Calculated properties

We ran rev-vdW-DF2 on the CH3OH/Mo(111) adsorption system and found that its shortest adsorbate-to-substrate O–Mo bond distance is 2.26 Å, its length of the C–H bond in the adsorbed state is 1.10 Å, its length of the C–O bond in the adsorbed state is 1.45 Å and its length of the O–H bond in the adsorbed state is 0.99 Å.